orthorhombic lanthanum yttrium oxide (Ibca)
functional: DFT (r2SCAN)
thermal expansion coefficient along the a axis at 300 K: 7.0 ppm/°C
thermal expansion coefficient along the b axis at 300 K: 8.8 ppm/°C
axial thermal expansivity αc at 300 K: 5.7 ppm/°C
measured: LaYO3 (Pnma): linear thermal expansion coefficient = 11.4 10⁻⁶/K (doped with 10 mol% Sr, moist air, dilatometry)

orthorhombic BiCuO₃ (Pnma)
functional: DFT (r2SCAN)
thermal expansion coefficient along the a axis at 300 K: 13.9 ppm/°C
thermal expansion coefficient along the b axis at 300 K: 8.4 ppm/°C
axial thermal expansivity αc at 300 K: -3.0 ppm/°C

tetragonal TaW₇ (P4/mmm)
functional: DFT (r2SCAN)
thermal expansion coefficient along the a axis at 300 K: 4.2 ppm/°C
thermal expansion coefficient along the b axis at 300 K: 4.2 ppm/°C
axial thermal expansivity αc at 300 K: 4.3 ppm/°C

stannite-type CZTS
functional: DFT (r2SCAN)
thermal expansion coefficient along the a axis at 300 K: 8.7 ppm/°C
thermal expansion coefficient along the b axis at 300 K: 8.7 ppm/°C
axial thermal expansivity αc at 300 K: 11.6 ppm/°C

SrAlSi (P-6m2)
functional: DFT (r2SCAN)
thermal expansion coefficient along the a axis at 300 K: 6.1 ppm/°C
thermal expansion coefficient along the b axis at 300 K: 6.1 ppm/°C
axial thermal expansivity αc at 300 K: 29.0 ppm/°C

calcite-type cobalt carbonate
functional: r2SCAN+U
thermal expansion coefficient along the a axis at 300 K: 4.6 ppm/°C
thermal expansion coefficient along the b axis at 300 K: 4.6 ppm/°C
axial thermal expansivity αc at 300 K: 21.0 ppm/°C

hexagonal YIr₃B₂ (P6/mmm)
functional: DFT (r2SCAN)
thermal expansion coefficient along the a axis at 300 K: 3.2 ppm/°C
thermal expansion coefficient along the b axis at 300 K: 3.2 ppm/°C
axial thermal expansivity αc at 300 K: 19.9 ppm/°C

monoclinic Al₂Ge₂O₇ (C2/c)
functional: DFT (r2SCAN)
thermal expansion coefficient along the a axis at 300 K: 3.4 ppm/°C
thermal expansion coefficient along the b axis at 300 K: 3.1 ppm/°C
axial thermal expansivity αc at 300 K: 2.5 ppm/°C

tetragonal iron trigallide (P4₂/mnm)
functional: DFT (r2SCAN)
thermal expansion coefficient along the a axis at 300 K: 9.5 ppm/°C
thermal expansion coefficient along the b axis at 300 K: 9.5 ppm/°C
axial thermal expansivity αc at 300 K: 7.3 ppm/°C

TiNiSi-type MnNiSi
functional: DFT (r2SCAN)
thermal expansion coefficient along the a axis at 300 K: 9.4 ppm/°C
thermal expansion coefficient along the b axis at 300 K: 16.1 ppm/°C
axial thermal expansivity αc at 300 K: 9.8 ppm/°C

tetragonal diplatinum silicide (I4/mmm)
functional: DFT (r2SCAN)
thermal expansion coefficient along the a axis at 300 K: 5.9 ppm/°C
thermal expansion coefficient along the b axis at 300 K: 5.9 ppm/°C
axial thermal expansivity αc at 300 K: 12.7 ppm/°C

rhombohedral YBiO₃ (R3c)
functional: DFT (r2SCAN)
thermal expansion coefficient along the a axis at 300 K: -0.4 ppm/°C
thermal expansion coefficient along the b axis at 300 K: -0.4 ppm/°C
axial thermal expansivity αc at 300 K: 7.1 ppm/°C

Rh2Al5 (P63/mmc)
functional: DFT (r2SCAN)
thermal expansion coefficient along the a axis at 300 K: 7.3 ppm/°C
thermal expansion coefficient along the b axis at 300 K: 7.3 ppm/°C
axial thermal expansivity αc at 300 K: 11.0 ppm/°C

rhombohedral magnesium orthovanadate (R3̄m)
functional: DFT (r2SCAN)
thermal expansion coefficient along the a axis at 300 K: 12.4 ppm/°C
thermal expansion coefficient along the b axis at 300 K: 12.4 ppm/°C
axial thermal expansivity αc at 300 K: 1.7 ppm/°C

tetragonal tribarium silicate (I4/mcm)
functional: DFT (r2SCAN)
thermal expansion coefficient along the a axis at 300 K: 27.0 ppm/°C
thermal expansion coefficient along the b axis at 300 K: 27.0 ppm/°C
axial thermal expansivity αc at 300 K: 0.0 ppm/°C

BaZnGe (P63/mmc)
functional: DFT (r2SCAN)
thermal expansion coefficient along the a axis at 300 K: 13.5 ppm/°C
thermal expansion coefficient along the b axis at 300 K: 13.5 ppm/°C
axial thermal expansivity αc at 300 K: 17.8 ppm/°C